transition-state theory on optB88-vdW//r²SCAN+rVV10 (no better than guessing on published processes) run on bare W(110) versus amorphous Si3N4 with 4.3 NH2 and 4.3 NH per nm², initial uptake of tetrakis(dimethylamido)hafnium after the inhibitor pyrrole (100 Pa; a layer with a one-molecule gap in each cell wherever it stays), partial pressure of the precursor: 10 Pa (remark: r2SCAN+rVV10 missed its lab check on sticking probabilities; first steps on ideal surfaces, not a film's selectivity; one patch of a glass that a learned potential made; the slab has a lower form; this approach missed its lab check on selectivity; uptake on Si3N4 is rough; uptake on W(110) may be too low) finished: log10 of the relative uptake rate on W(110) versus Si3N4 at 150 °C = 0.1, log10 of the relative uptake rate on W(110) versus Si3N4 at 250 °C = 0.1, log10 of the relative uptake rate on W(110) versus Si3N4 at 350 °C = 0.1